{"compound": "Ru(C6H6)(chd) adsorbed on Ru(10-15) precovered with 11.8 H per nm²", "system": "1.69 nm² cell, chd: 1,3-cyclohexadiene", "method": "rev-vdW-DF2", "d_min(Ru_ads-Ru_surf) [Å]": 2.71, "nearest surface Ru distance from adsorbate C [Å]": 2.15, "d_max(Ru-C) within the adsorbate [Å]": 2.27, "longest carbon-carbon bond length in the adsorbate [Å]": 1.54}